1. CH3CH(CH3)NC(CH2)NCH(CH3)CH3* → CH3CH(CH3)NC(CH2)NC(CH3)CH3* + H* on Al/Cu-terminated η2-CuAl(001) (axes b < c < a): harmonic transition-state theory on RPBE//rev-vdW-DF2 200 °C forward rate constant, log10(k/s⁻¹) 1.2, 300 °C forward rate constant, log10(k/s⁻¹) 3.4, 400 °C forward rate constant, log10(k/s⁻¹) 4.9, 300 °C reverse rate constant per site at unit coverages, log10(k/s⁻¹) 7.8
2. reaction SiHOCH(CH3)2* → CH3CH(CH3)O* + SiH* on Si/Ti-terminated C54-TiSi2(131) (axes a < b < c): harmonic transition-state theory on optB88-vdW//rev-vdW-DF2 (remark: the same calculation in rev-vdW-DF2 missed its lab check on barriers) 200 °C forward rate constant, log10(k/s⁻¹) 11.7, 300 °C forward rate constant, log10(k/s⁻¹) 11.9, 400 °C forward rate constant, log10(k/s⁻¹) 12.0, 300 °C reverse rate constant per site at unit coverages, log10(k/s⁻¹) 7.8
3. the reaction CH3C(CH)O* + O* → CH3C(C)O* + OH* on Pt(111): harmonic transition-state theory on RPBE//rev-vdW-DF2 (remark: a lower path, on which other bonds change too, may exist) log10 of the forward rate constant in s⁻¹ at 200 °C, per site at unit coverages -0.4, log10 of the forward rate constant in s⁻¹ at 300 °C, per site at unit coverages 2.1, log10 of the forward rate constant in s⁻¹ at 400 °C, per site at unit coverages 3.8, 300 °C reverse rate constant per site at unit coverages, log10(k/s⁻¹) -2.5
4. surface reaction cyclo[CH(SiI)CHCHCHCH]* → (C5H5)* + SiI* over the Co/Si-terminated (110) plane of CoSi2: harmonic transition-state theory on r²SCAN+rVV10//rev-vdW-DF2 (remark: the same calculation in rev-vdW-DF2 missed its lab check on barriers) 200 °C forward rate constant, log10(k/s⁻¹) 5.6, 300 °C forward rate constant, log10(k/s⁻¹) 7.1, 400 °C forward rate constant, log10(k/s⁻¹) 8.2, 300 °C reverse rate constant per site at unit coverages, log10(k/s⁻¹) 2.6
5. elementary step Ir(CH2CHCH2)3* → Ir(CH2CHCH2)2(CH2CHCH)* + H* on CO-covered Ir(111) with 5.6 preadsorbed CO per nm², simulation cell of 1.61 nm² in the surface plane: harmonic transition-state theory on rev-vdW-DF2 (remark: this method missed its lab check on clean surfaces' barriers; the barrier may be too high, as the path starts above the reactants' lowest state; may be too fast, as any rise to the separated fragments isn't counted) 200 °C forward rate constant, log10(k/s⁻¹) 6.2, 300 °C forward rate constant, log10(k/s⁻¹) 7.4, 400 °C forward rate constant, log10(k/s⁻¹) 8.2
6. the reaction HCl* → Cl* + H* on Al/Co-terminated CoAl(110) precovered with 7.7 Cl per nm², 0.91 nm² cell: harmonic transition-state theory on r²SCAN+rVV10//rev-vdW-DF2 (remark: the same calculation in rev-vdW-DF2 missed its lab check on clean surfaces' barriers; the saddle is mainly another motion than the bond's breaking; the slab's lower magnetic state isn't used) 200 °C forward rate constant, log10(k/s⁻¹) 8.5, 300 °C forward rate constant, log10(k/s⁻¹) 9.1, 400 °C forward rate constant, log10(k/s⁻¹) 9.5, 300 °C reverse rate constant per site at unit coverages, log10(k/s⁻¹) -0.9
7. the reaction BH2OC(CH3)(CHC(CH3)(O))* → BHOC(CH3)(CHC(CH3)(O))* + H* on Ru(10-15): harmonic transition-state theory on optB88-vdW//rev-vdW-DF2 (remark: the same calculation in rev-vdW-DF2 missed its lab check on barriers; a lower, chelated state may have been missed) 200 °C forward rate constant, log10(k/s⁻¹) 12.8, 300 °C forward rate constant, log10(k/s⁻¹) 13.0, 400 °C forward rate constant, log10(k/s⁻¹) 13.0
8. the reaction HfNCl3* + H* → HfNCl2* + HCl* on Hf/N-terminated HfN(100): harmonic transition-state theory on RPBE//rev-vdW-DF2 (remark: freeing the products takes more than this barrier; a much lower path may exist; the path's real top is probably higher; only an estimate, as no saddle converged; a reactant or product has no intact minimum) log10 of the forward rate constant in s⁻¹ at 200 °C, per site at unit coverages -16.6, log10 of the forward rate constant in s⁻¹ at 300 °C, per site at unit coverages -11.4, log10 of the forward rate constant in s⁻¹ at 400 °C, per site at unit coverages -7.7